First-principles data

| crystal | space group | method | result |
|---|---|---|---|
| Sc3RhO | Cmcm | r2SCAN meta-GGA | ε$_2$^inter(0.5 eV) 59; ε$_2$^inter(0.75 eV) 31; ε$_2$^inter(1 eV) 24; ε$_2$^inter(1.25 eV) 25; ε$_2$^inter(1.5 eV) 23; ε$_2$^inter(2 eV) 13 |
| tetragonal YAlGe | I4/mmm, no. 139 | r2SCAN meta-GGA | ε$_2$^inter(0.5 eV) 28; ε$_2$^inter(0.75 eV) 21; ε$_2$^inter(1 eV) 20; ε$_2$^inter(1.25 eV) 24; ε$_2$^inter(1.5 eV) 29; ε$_2$^inter(2 eV) 19 |
| tetragonal Mg$_2$RhPd | P4/mmm, no. 123 | r2SCAN meta-GGA | ε$_2$^inter(0.5 eV) 24; ε$_2$^inter(0.75 eV) 21; ε$_2$^inter(1 eV) 23; ε$_2$^inter(1.25 eV) 27; ε$_2$^inter(1.5 eV) 27; ε$_2$^inter(2 eV) 18 |
| Ni3Si | Pm-3m | r2SCAN meta-GGA | ε$_2$^inter(3 eV) 9.3; ε$_2$^inter(5 eV) 7.9 |
| monoclinic Pd$_4$Pt$_3$Zn$_2$ | C2/m, no. 12 | r2SCAN meta-GGA | ε$_2$^inter(3 eV) 10; ε$_2$^inter(5 eV) 5.3 |
| tetragonal Zr$_2$Ti$_2$SbAs | I4mm, no. 107 | r2SCAN meta-GGA | ε$_2$^inter(3 eV) 11; ε$_2$^inter(5 eV) 9.8 |
| tetragonal Ir$_2$InSi$_2$ | I4/mmm, no. 139 | r2SCAN meta-GGA | ε$_2$^inter(0.5 eV) 50; ε$_2$^inter(0.75 eV) 39; ε$_2$^inter(1 eV) 32; ε$_2$^inter(1.25 eV) 23; ε$_2$^inter(1.5 eV) 13; ε$_2$^inter(2 eV) 10 |
| tetragonal La$_2$MgIr$_3$Sn$_4$ | P$\bar{4}$m2, no. 115 | r2SCAN meta-GGA | ε$_2$^inter(3 eV) 10; ε$_2$^inter(5 eV) 9.5 |